transition state in the aqueous cleavage of the Sc-N bond of Sc(OH)2(H2O)-NHSc(OH)2(H2O) (a cluster model of ScN) by water, 3 further explicit waters, in pure water, hydrolysis; at this point: Sc-N breaks and H transfer
functional: ωB97M-V/SMD//B3LYP-D4
Sc-N Wiberg bond order (bond to the leaving group): 0.13
intrinsic atomic orbital charge on the central Sc: 1.36 e
intrinsic atomic orbital charge on the leaving N: -1.02 e

the first intermediate in the aqueous cleavage of the Sc-N bond of Sc(OH)2(H2O)-NHSc(OH)2(H2O) (a cluster model of ScN) by HF2⁻, 3 further explicit waters, etchant at 1 mol/L, a path on which the metal first binds the new group; at this point: with the bond whole and a new group other than water on the metal
functional: ωB97M-V/SMD//B3LYP-D4
Sc-N Wiberg bond order (bond to the leaving group): 0.35
intrinsic atomic orbital charge on the central Sc: 1.36 e
intrinsic atomic orbital charge on the leaving N: -1.03 e
Sc-F Wiberg bond order (new bond): 0.59